Simulation summary

[r2SCAN] InAuMg2S4 (No. 121): VB1–VB2 splitting = 0.00 eV
[r2SCAN] Tl2Cd2TeO6 (C2/m): VB1–VB2 splitting = 0.50 eV
[r2SCAN] strontium gallate (SrGa2O4) (No. 40): VB1–VB2 splitting = 0.19 eV
[r²SCAN+rVV10] C4H3BF2LiNO4 (No. 62): VB1–VB2 splitting = 0.00 eV
[r2SCAN] PdFr2H6 (No. 225): VB1–VB2 splitting = 0.00 eV
[r2SCAN] YAsO3 (No. 160): VB1–VB2 splitting = 0.23 eV
[r²SCAN+rVV10] UTm2Sr3P6 (No. 12): VB1–VB2 splitting = 0.00 eV
[r²SCAN+rVV10] C13H18O3 (No. 4): VB1–VB2 splitting = 0.00 eV